formula; case; theory; remark; energy of the proposed path's top relative to the gas-phase reactant [eV]
bond-breaking step HCOOH* → COOH* + H* on iodine-precovered molybdenum (321), 5.4 I nm⁻²; 1.11 nm² cell; rev-vdW-DF2; "this method missed its lab check on clean surfaces' barriers; the layer rearranges into a higher form than its reference, and a lower one may exist; any barrier to entering the layer is left out; no saddle, as the path falls straight to the products"; -0.29